KIBr2 (No. 166) by BLYP -> computed largest energy gap near the Fermi level 1.718 eV, computed energy gap between occupied and unoccupied states 1.718 eV